Simulation summary

Calculations on C16H6N4O4 (P21) (at 6 GPa) with PBE0 yield a calculated band gap of 2.32 eV.
With DFT-r2SCAN, we obtain for K2ScInO4 (P-6m2) (-1% biaxial strain in the (0001) plane) a calculated band gap of 3.19 eV.
With DFT-PBEsol, we obtain for Cd5Zn2Se2Te5 (R3m, No. 160) (uniaxial [0001] strain of +0.8%) a calculated band gap of 0.16 eV.
With DFT-r2SCAN, we obtain for In4PSb3 (R3m, No. 160) (uniaxial [0001] strain of -0.75%) a calculated band gap of 0.00 eV.
Calculations on TiAgGa (P63/mmc) (+1.5% biaxial strain in the (0001) plane, other dimensions held) with optB88-vdW yield a calculated band gap of 0.00 eV.
Calculations on K2ScTlI6 (R3) with r2SCANh yield a calculated band gap of 3.24 eV.
Calculations on TlAgCdS2 (P2/c, No. 13) with GW (G₀W₀@r2SCAN) yield a calculated band gap of 1.73 eV.
With DD-r2SCANH, we obtain for C10Br8 (P2_1/c, No. 14) a calculated band gap of 3.71 eV.
With DFT-HSE06, we obtain for Ta3V3N10 (Amm2) (+1% biaxial strain in the (001) plane, other dimensions held) a calculated band gap of 1.42 eV.
With DFT-PBEsol, we obtain for Tl4O5Te (I4/m, No. 87) a calculated band gap of 0.91 eV.
Calculations on Y4IrTe3 (Cmmm, No. 65) (ordered Imma structure) with DFT-PBEsol yield a calculated band gap of 0.00 eV.
Calculations on In3AsS3 (P2_1/m, No. 11) with HISS+SOC (remark: doubtful) yield a calculated band gap of 0.52 eV.